CuC₄N₂H₄Cl₂ in C2/m, No. 12, nanosheet, layer number N = 1
functional: HSE06+D3
electron affinity (EA): 3.85 eV

Ga₄SiO₈ in C2/m, No. 12, (001) facet, 22.6 Å thick layer
functional: HSE06
electron affinity (EA): 4.78 eV

rutile VO2 in P42/mnm, Ge substituting for O, 1 in 16
functional: LDA
electronic DOS in a window of about ±0.4 eV centered on the Fermi energy: 0.500 states/eV per atom
spin polarization near the Fermi level: 61.81 %
net μ_spin per cell: 11.98 μB
maximum spin magnetic moment on a single atom: 1.579 μB

Zr₄AuGaN₂ in P-6m2, No. 187, neutral gallium antisite on the zirconium site (GaZr) (site 1 of 2), supercell size: 32 atoms
functional: PBEsol
electronic DOS in a window of about ±0.4 eV centered on the Fermi energy: 0.483 states/eV per atom

CoPdO3 in R-3, neutral Co-on-Pd antisite, 40-atom cell, from the pure elements
functional: r2SCAN+rVV10
remark: doubtful: the cells may be in different spin or electronic states, so their differences needn't come from the stated change
E_f: -2.98 eV

Ca₃MgO₄ in P4/mmm, No. 123, neutral magnesium antisite on the calcium site (MgCa) (site 2 of 2), 32-atom supercell, referenced to the pure elements
functional: LDA
remark: doubtful: it includes the strain energy of another functional's geometry
E_f: 1.31 eV

Ba₂MnAs₂O₈ in P-1, No. 2, tin on the arsenic site (SnAs), 1/4 substitution
functional: r2SCAN
net μ_spin per cell: 9 μB
maximum spin magnetic moment on a single atom: 4.186 μB

ZrTi2Pd3GeSi2 in Cm
functional: PBEsol
strong-absorption onset (α = 10 μm⁻¹): 1.507 eV
589 nm reflectivity: 59.86 %
index of refraction n for 589 nm light: 5.177
optical constant k at λ = 589 nm: 3.665
index of refraction n for 193 nm light: 1.353
optical constant k at λ = 193 nm: 2.672